Computed values

NiSi(010)/Si(001) interface with Nb substituted for Ni, 1.69×10¹⁴ per cm² | r²SCAN (remark: a lone dopant may differ; an idealized interface; this method failed its lab check) | energy relative to the main interface site (as an interstitial, in the interior of Si) 2.57 eV | energy relative to the main interface site (in place of Ni, in the second atomic layer of NiSi) 0.00 eV | energy relative to the main interface site (in place of Ni, in the third atomic layer of NiSi) 0.84 eV | energy relative to the main interface site (in place of Si, in the interior of NiSi) 1.12 eV | energy relative to the main interface site (in place of Ni, in the interior of NiSi) 1.03 eV